DFT results

Formula; Case; Theory; Remark; Result
aqueous equilibrium [Ga(H2O)6]³⁺ + C6H5O7³⁻ ⇌ [Ga(C6H5O7)(H2O)3] + 3 H2O; ligand, in any protonation state: citrate; LC-ωPBE-D3(BJ)/SMD//B3LYP-D4 with no outer waters; "the same calculation in ωB97M-V/SMD missed its lab check; the method's mean absolute error on like measurements is 8.8 log units"; log10 of the complex formation constant at 25 °C 37.8
the aqueous equilibrium [Cu(H2O)4]⁺ + I⁻ ⇌ [CuI(H2O)3] + H2O; -; r²SCAN-D4/SMD//B3LYP-D4 with no outer waters; "the same calculation in ωB97M-V/SMD missed its lab check; the method's mean absolute error on like measurements is 8.8 log units"; log10 of the complex formation constant at 25 °C 10.7
aqueous complexation of the [Y(HO2)2(H2O)5]⁺ cation by the HO2⁻ anion to produce [Y(HO2)3(H2O)3] + 2 H2O; ligand, in any protonation state: peroxide; ωB97M-V/SMD//B3LYP-D4 with 12 explicit outer waters; "this method missed its lab check; the method's mean absolute error on like measurements is 1.8 log units"; "log10 of the complex formation constant at 25 °C 5.5; standard-state reaction Gibbs free energy (25 °C) -31.3 kJ/mol"
binding of F⁻ to [InF4(H2O)2]⁻ in water to give [InF5(H2O)]²⁻ and H2O; -; ωB97M-V/SMD//B3LYP-D4 with 12 explicit outer waters; "this method missed its lab check; the method's mean absolute error on like measurements is 1.8 log units"; "log10 of the complex formation constant at 25 °C -0.3; standard-state reaction Gibbs free energy (25 °C) 1.6 kJ/mol"
the aqueous equilibrium [Fe(NH3)2(H2O)4]²⁺ + NH3 ⇌ [Fe(NH3)3(H2O)3]²⁺ + H2O; -; ωB97M-V/C-PCM//B3LYP-D4 with no outer waters; the same calculation in ωB97M-V/SMD missed its lab check; log10 of the complex formation constant at 25 °C 3.5
[SnF3(H2O)3]+ + F- = [SnF4(H2O)2] + H2O (aqueous); -; ωB97M-V/C-PCM//B3LYP-D4 with no outer waters; the same calculation in ωB97M-V/SMD missed its lab check; log10 of the complex formation constant at 25 °C 28.2
ligand substitution [Au(H2O)2]⁺ + C2H4NO2⁻ → [Au(C2H4NO2)(H2O)] + H2O in aqueous solution; ligand, in any protonation state: glycinate; PBE0-D3(BJ)/SMD//B3LYP-D4 with no outer waters; "the same calculation in ωB97M-V/SMD missed its lab check; the method's mean absolute error on like measurements is 8.8 log units"; log10 of the complex formation constant at 25 °C 17.1
the aqueous equilibrium [Cu(H2O)6]²⁺ + H2NSO3⁻ ⇌ [Cu(H2NSO3)(H2O)5]⁺ + H2O; ligand, in any protonation state: sulfamate; r²SCAN-D4/SMD//B3LYP-D4 with 12 explicit outer waters; "the same calculation in ωB97M-V/SMD missed its lab check; the method's mean absolute error on like measurements is 1.9 log units"; log10 of the complex formation constant at 25 °C 2.8
equilibrium [AuBr3(H2O)](aq) + Br⁻(aq) ⇌ [AuBr4]⁻(aq) + H2O; -; r²SCAN-D4/SMD//B3LYP-D4 with 12 explicit outer waters; "the same calculation in ωB97M-V/SMD missed its lab check; the method's mean absolute error on like measurements is 1.9 log units"; log10 of the complex formation constant at 25 °C 4.9
aqueous complexation of the [Cu(CH2N5)(H2O)5]⁺ cation by the CH2N5⁻ anion to produce [Cu(CH2N5)2(H2O)3] + 2 H2O; ligand, in any protonation state: 5-aminotetrazolate; r²SCAN-D4/SMD//B3LYP-D4 with 12 explicit outer waters; "the same calculation in ωB97M-V/SMD missed its lab check; the method's mean absolute error on like measurements is 1.9 log units; a structure keeps a stray imaginary mode"; log10 of the complex formation constant at 25 °C 3.4
solution-phase equilibrium C3H3N2⁻ + [Hg(H2O)6]²⁺ ⇌ [Hg(C3H4N2)(OH)(H2O)2]⁺ + 3 H2O (solvent: water); ligand, in any protonation state: imidazole; r²SCAN-D4/SMD//B3LYP-D4 with 12 explicit outer waters; "the same calculation in ωB97M-V/SMD missed its lab check; the method's mean absolute error on like measurements is 1.9 log units"; log10 of the complex formation constant at 25 °C 20.3
ligand substitution [Zn(H2O)6]²⁺ + CH3O3S⁻ ⇄ [Zn(CH3O3S)(H2O)5]⁺ + H2O in aqueous medium; ligand, in any protonation state: methanesulfonate; DLPNO-CCSD(T)/CBS//B3LYP-D4 plus ωB97M-V/SMD solvation with no outer waters; "the same calculation in ωB97M-V/SMD missed its lab check; the method's mean absolute error on like measurements is 9.5 log units"; log10 of the complex formation constant at 25 °C 1.5
ligand exchange reaction [Co(H2O)6]³⁺ + C3H3N2⁻ → [Co(C3H4N2)(OH)(H2O)4]²⁺ + H2O in water; ligand, in any protonation state: pyrazole; ωB97M-V/SMD//B3LYP-D4 with 12 explicit outer waters; "this method missed its lab check; the method's mean absolute error on like measurements is 1.8 log units"; "log10 of the complex formation constant at 25 °C 20.0; standard-state reaction Gibbs free energy (25 °C) -114.1 kJ/mol"
ligand substitution [Co(H2O)6]²⁺ + C4H4NO2⁻ ⇄ [Co(C4H4NO2)(H2O)5]⁺ + H2O in aqueous medium; ligand, in any protonation state: succinimidate; ωB97M-V/C-PCM//B3LYP-D4 with no outer waters; the same calculation in ωB97M-V/SMD missed its lab check; log10 of the complex formation constant at 25 °C 15.4
the aqueous equilibrium [Cu(H2O)6]²⁺ + NCS⁻ ⇌ [Cu(NCS)(H2O)5]⁺ + H2O; ligand, in any protonation state: thiocyanate; PBE0-D3(BJ)/SMD//B3LYP-D4 with 12 explicit outer waters; "the same calculation in ωB97M-V/SMD missed its lab check; the method's mean absolute error on like measurements is 2.2 log units"; log10 of the complex formation constant at 25 °C 4.5
aqueous complexation of the [Ag(H2O)4]⁺ cation by the CN⁻ anion to produce [Ag(CN)(H2O)] + 3 H2O; ligand, in any protonation state: cyanide; r²SCAN-D4/SMD//B3LYP-D4 with 12 explicit outer waters; "the same calculation in ωB97M-V/SMD missed its lab check; the method's mean absolute error on like measurements is 1.9 log units"; log10 of the complex formation constant at 25 °C 14.1